DFT-HSE06 predicts that hexagonal Mg3Ir2RhSn3 in P-62m has a density of electronic states g(E) within roughly 0.2 eV on either side of the Fermi level of 0.359 states/eV per atom.

DFT-HSE06 predicts that tetragonal W3Rh2Pt in P4/mmm has a B_0 of 330 GPa.

DFT-PBEsol predicts that monoclinic KNa5H4F2 in Cm has a formation energy from the elements of -1.02 eV/atom.

DFT-PBEsol predicts that cubic Mg2C in Fm-3m has a lowest optical phonon frequency at Γ (imaginary shown as negative) of 373.8 cm^-1.

PET-MAD-S 1.6 (machine-learned potential) gives Ir5Pt in Cmmm (+2% biaxial strain in the (001) plane) (remark: without LO-TO splitting) a highest phonon wavenumber at q = 0 (without LO–TO splitting) of 187 cm^-1.

DFT-r2SCAN predicts that trigonal BaMnWO6 in P312 (+2% uniaxial strain along [11-20], other dimensions held) has a computed bandgap of 2.29 eV.

r2SCAN+D3(BJ) gives Mo3SnS7Te in P3m1 a density of electronic states g(E) within roughly 0.4 eV on either side of the Fermi level of 0.082 states/eV per atom.

DFT-r2SCAN predicts that chalcopyrite BeSiN2 has a ρ of 3.242 g/cc, a mean NN distance of 1.749 Å, a unit-cell edge length a of 4.054 Å, a cell parameter along the c axis of 8.120 Å and an average distance from the N site to its 4 nearest neighbors of 1.756 Å. Experiment gives BeSiN2 (wurtzite, P63mc) a density of 3.24 g/cm³ (X-ray density).

PET-MAD-S 1.6 (machine-learned potential) gives monoclinic Mg2La2Ag2Si3Ge in C2 a formation energy from the elements of -0.57 eV/atom.

Stillinger-Weber (force field) gives rhombohedral Hg4Cd3Se2Te5 in R3m (remark: without LO-TO splitting) a highest phonon wavenumber at q = 0 (without LO–TO splitting) of 236 cm^-1.

PBEsol+D3(BJ) gives monoclinic Cs3RbAg2P2 in Pm a computed bandgap of 0.82 eV.

HISS+SOC predicts that BaCa4Bi2O2 in Pmm2 has a V/N of 26.3 Å³ per atom.